Simulation summary

Task: estimate the r2SCAN+rVV10 result for a pseudomorphic Ag film on the bare cubic TaN(100) surface (remark: this method missed its lab check on wetting; includes a change of the substrate itself; a soft, vacancy-free slab, unlike the real crystal).
Answer: energy per atom to add ML 3, referenced to strain-free bulk metal -0.05 eV